DFT results

| formula | space group | system | functional | result |
|---|---|---|---|---|
| Bi4Si3O12 | I-43d | interstitial F | the study of a defect (r2SCAN, against HSE06's band edges, with one trapped carrier's self-interaction removed) | defect's formation energy in mid-gap, under the growth that favours it 0.16 eV; interstitial's formation energy in mid-gap, from its element -2.72 eV |
| SiO₂ | Pm3̄m, no. 221 | substitutional Ga impurity at the Si site | the study of a defect (r2SCAN, against HSE06's band edges, with one trapped carrier's self-interaction removed) | defect's formation energy in mid-gap, under the growth that favours it 1.35 eV; defect's formation energy in mid-gap on its cheapest site, under the growth that favours it 1.35 eV |
| LiNbO3-type ZnSnO₃ | - | Co interstitial defect | the study of a defect (r2SCAN, against HSE06's band edges) | defect's formation energy in mid-gap, under the growth that favours it -0.92 eV; interstitial's formation energy in mid-gap, from its element -0.92 eV |
| Bi₃ScO₆ | R3̄, no. 148 | Al interstitial defect | the study of a defect (r2SCAN, against HSE06's band edges) | defect's formation energy in mid-gap, under the growth that favours it 2.02 eV; interstitial's formation energy in mid-gap, from its element -3.15 eV |